Relaxed structures from a DFT study of the reaction O-H* + InMe3 → O-InMe2* + CH4 (first ligand exchange) on dried amorphous SiO2, with strained, exposed Si and 1.4 free OH per nm²

They can include metastable forms, forms that only their symmetry keeps from distorting, and reference structures, such as a clean host or a free molecule. Many lattices were held, and may come from another functional. Learned potentials proposed many of the starting structures, and made any amorphous part.

A slab (2 C, 13 H, 1 In, 58 O and 29 Si atoms), relaxed in r2SCAN+rVV10 with the first 34 atoms held:
103
Lattice="12.0481 0 0 -0.1842 12.0409 0 0 0 27.5" pbc="T T F"
H 6.495 8.504 6
H 1.397 2.37 6.221
H 5.891 4.253 6.189
H 11.44 11.547 6.236
O 0.269 11.59 6.618
O 0.771 2.226 6.933
O 8.161 3.645 7.092
H 10.634 4.226 7.212
Si 6.606 3.958 7.436
Si 6.571 8.685 7.449
Si 0.771 0.764 7.654
O 7.192 10.182 7.744
H 2.94 4.14 7.884
Si 9.444 3.98 8.027
O 5.941 2.668 8.148
O 7.549 7.546 8.092
O 5.076 8.57 8.086
O 2.237 0.405 8.21
O 6.488 5.182 8.481
O 9.145 0.083 8.704
O 11.695 0.874 8.784
O 9.067 5.368 8.81
O 3.884 10.753 8.875
O 9.703 2.679 8.951
Si 7.654 6.183 8.968
Si 7.948 10.878 9
Si 3.326 0.06 9.346
Si 10.2 1.178 9.301
Si 4.285 9.267 9.312
O 8.806 9.659 9.647
O 2.968 8.441 9.835
O 6.863 11.426 10.101
O 5.329 9.28 10.562
O 2.308 11.819 10.685
Si 3.002 4.309 9.35
O 3.156 5.9 9.479
Si 5.345 2.497 9.634
O 4.49 1.134 9.65
O 4.333 3.68 10.018
O 1.753 3.717 10.229
O 6.596 2.635 10.642
O 7.4 6.4 10.556
Si 2.899 7.027 10.581
O 10.458 1.074 10.87
O 1.434 6.715 11.203
Si 9.11 9.529 11.278
O 9.163 3.249 11.537
O 4.109 7.116 11.666
O 10.522 10.182 11.722
Si 7.067 11.623 11.684
Si 7.73 2.517 11.762
Si 1.357 3.33 11.76
O 9.023 7.998 11.782
O 8.115 0.938 11.87
Si 10.445 2.299 11.918
O 11.803 3.158 11.861
Si 7.752 7.004 12.02
Si 5.06 8.419 11.958
O 7.949 10.336 12.088
Si 2.025 0.298 12.159
O 2.102 1.948 12.212
O 6.464 7.87 12.523
O 0.302 11.937 12.487
O 5.784 11.929 12.639
Si 1.161 6.199 12.713
O 1.735 4.617 12.755
O 4.319 9.389 13.009
Si 11.329 10.779 13.008
O 7.201 2.981 13.187
O 8.086 5.898 13.155
O 11.688 6.2 13.239
O 10.208 1.606 13.336
O 2.818 11.64 13.253
O 1.926 7.337 13.609
O 0.222 9.587 13.56
Si 3.601 10.43 14.02
O 10.244 11.341 14.139
Si 9.318 0.531 14.226
Si 6.249 0.087 14.276
O 7.681 11.715 14.321
Si 1.18 8.578 14.404
H 0.367 1.879 14.636
H 4.086 5.359 14.574
Si 7.524 2.661 14.752
Si 8.301 5.693 14.779
Si 11.462 6.275 14.9
O 2.466 9.547 14.859
O 4.841 11.178 14.862
O 6.237 1.587 14.983
O 9.842 6.127 15.11
H 1.915 1.217 15.237
O 8.803 1.75 15.241
O 7.828 4.179 15.277
O 0.091 7.763 15.337
C 1.143 1.968 15.399
In 1.916 3.962 15.372
O 0.2 5.108 15.608
C 3.649 5.199 15.562
O 7.294 6.648 15.617
H 7.502 7.584 15.654
H 3.358 6.165 15.978
H 4.399 4.739 16.206
H 0.68 1.811 16.377

A slab (2 C, 13 H, 1 In, 58 O and 29 Si atoms), relaxed in r2SCAN+rVV10 with the first 34 atoms held:
103
Lattice="12.0481 0 0 -0.1842 12.0409 0 0 0 27.5" pbc="T T F"
H 6.495 8.504 6
H 1.397 2.37 6.221
H 5.891 4.253 6.189
H 11.44 11.547 6.235
O 0.269 11.591 6.618
O 0.771 2.226 6.933
O 8.161 3.645 7.092
H 10.633 4.226 7.212
Si 6.606 3.958 7.436
Si 6.571 8.685 7.449
Si 0.771 0.764 7.654
O 7.192 10.182 7.743
H 2.94 4.14 7.884
Si 9.444 3.98 8.027
O 5.941 2.668 8.148
O 7.549 7.546 8.092
O 5.076 8.57 8.086
O 2.237 0.405 8.21
O 6.488 5.182 8.481
O 9.145 0.083 8.704
O 11.695 0.874 8.784
O 9.067 5.368 8.81
O 3.884 10.753 8.875
O 9.703 2.679 8.951
Si 7.654 6.183 8.968
Si 7.948 10.878 9
Si 3.326 0.06 9.347
Si 10.2 1.178 9.301
Si 4.285 9.267 9.312
O 8.806 9.659 9.647
O 2.968 8.441 9.835
O 6.863 11.426 10.101
O 5.329 9.28 10.562
O 2.308 11.819 10.685
Si 3.001 4.309 9.35
O 3.154 5.9 9.48
O 4.489 1.135 9.65
Si 5.345 2.497 9.633
O 4.331 3.68 10.018
O 1.751 3.719 10.228
O 6.594 2.639 10.642
O 7.401 6.399 10.556
Si 2.897 7.028 10.58
O 10.461 1.077 10.87
O 1.432 6.715 11.203
Si 9.107 9.528 11.28
O 9.162 3.251 11.533
O 4.105 7.117 11.668
O 10.518 10.183 11.725
Si 7.068 11.623 11.684
Si 7.731 2.517 11.759
Si 1.355 3.33 11.759
O 9.021 7.997 11.782
O 8.117 0.939 11.859
Si 10.444 2.302 11.918
O 11.802 3.162 11.863
Si 7.753 7.001 12.024
Si 5.061 8.419 11.956
O 7.945 10.334 12.087
Si 2.023 0.297 12.159
O 2.1 1.948 12.211
O 6.457 7.855 12.524
O 0.301 11.938 12.486
O 5.785 11.934 12.638
Si 1.16 6.201 12.713
O 1.737 4.617 12.756
O 4.32 9.388 13.008
Si 11.328 10.779 13.009
O 7.205 2.975 13.187
O 8.088 5.887 13.152
O 11.688 6.199 13.242
O 10.205 1.612 13.337
O 2.816 11.64 13.251
O 1.928 7.336 13.612
O 0.225 9.588 13.557
Si 3.603 10.432 14.018
O 10.25 11.348 14.141
Si 9.322 0.534 14.23
Si 6.251 0.087 14.276
O 7.685 11.726 14.312
Si 1.18 8.58 14.404
H 4.101 5.333 14.481
H 0.418 1.856 14.62
Si 7.526 2.658 14.753
Si 8.317 5.697 14.777
Si 11.472 6.274 14.905
O 2.469 9.547 14.859
O 4.84 11.183 14.86
O 6.238 1.588 14.986
O 9.858 6.089 15.12
H 1.967 1.221 15.249
O 8.807 1.754 15.247
In 1.94 3.962 15.338
O 7.812 4.182 15.277
O 0.092 7.766 15.337
C 1.182 1.964 15.392
C 3.721 5.153 15.49
O 0.244 5.121 15.605
H 6.471 6.613 15.631
O 7.419 6.765 15.599
H 3.476 6.108 15.958
H 4.48 4.632 16.078
H 0.709 1.816 16.365
